Computed values

r2SCAN run on tristrontium aluminate (Sr3Al2O6) [R3c, rhombohedral], (02-21) surface plane (remark: may be polar) finished: surface energy = 1.33 J/m²
r2SCAN run on TiTa3Re2C [Fd-3m] finished: calculated band gap = 0.00 eV
r2SCAN run on Cd3Sb2O8 [I41/a], (100) surface finished: surface energy = 1.13 J/m²
HSE06 run on AlSbTe [Pnma, orthorhombic] finished: calculated band gap = 1.41 eV
r2SCAN run on LiCaO [P4/nmm] finished: width of the clear window above the lowest plasmon = 0.51 eV, width of the hyperbolic range of photon energy = 1.50 eV, chroma C* = 29, lightness L* = 47, redness a* = 29, yellowness b* = 5
HSE06 run on AgBBe2Te4 [I-42m, tetragonal] finished: calculated least direct gap = 2.61 eV
PBEsol run on Fe3NiP10S2 [P-1] finished: bulk modulus = 155 GPa
r2SCAN+rVV10 run on NbNi4P16 [C2/c] finished: highest plasma frequency = 2.01 eV, ratio of the highest to the middle plasma frequency = 1.2